| crystal | case | functional | remark | result |
|---|---|---|---|---|
| perovskite BaTiO<sub>3</sub> with 2 Gd substituting for Ba and 1 Ba vacancy per 8 formula units | most stable configuration found, cell and ions fully relaxed, P4mm symmetry | r2SCAN+rVV10 | not checked against measurements; functionals give different forms of the perovskite cell | ⟨Ba–X⟩ bond length 2.801 Å; length of the shortest bond to any barium atom 2.624 Å; effective coordination number (ECN) of barium 11.2; maximum deviation of barium from its ideal crystallographic position 0.17 Å; ⟨Gd–X⟩ bond length 2.426 Å; length of the shortest bond to any gadolinium atom 2.355 Å |
| Ba-site co-substituted BaTiO<sub>3</sub> perovskite (1 La + 1 Na, 8-f.u. cell) | most stable ordering identified (Cm), optimized at zero stress | r2SCAN+rVV10 | not checked against measurements | ⟨Ba–X⟩ bond length 2.814 Å; length of the shortest bond to any barium atom 2.740 Å; effective coordination number (ECN) of barium 11.9; maximum deviation of barium from its ideal crystallographic position 0.09 Å; ⟨Na–X⟩ bond length 2.776 Å; length of the shortest bond to any sodium atom 2.621 Å |
| Ti-site co-substituted BaTiO<sub>3</sub> perovskite (1 In + 1 Nb, 8-f.u. cell) | most stable ordering identified (Cm), optimized at zero stress | r2SCAN+rVV10 | not checked against measurements | ⟨Ba–X⟩ bond length 2.858 Å; length of the shortest bond to any barium atom 2.770 Å; effective coordination number (ECN) of barium 11.9; maximum deviation of barium from its ideal crystallographic position 0.14 Å; ⟨Ti–X⟩ bond length 1.937 Å; length of the shortest bond to any titanium atom 1.823 Å |